First-principles data

formula & space group & case & functional & calculated band gap [eV] \\
\hline
BaRhIrSn₂ & P4/nmm & - & r²SCAN & 0.0 \\
Hf₂TiSe₆ & P-31m & nanosheet, 4-layer & HSE06+D3 & 0.7 \\